Calculated properties

We ran PBEsol on MgCd7SSe7 [P3m1] (-1% biaxial strain in the (0001) plane) and found that its cell volume per atom is 27.1 Å³/atom.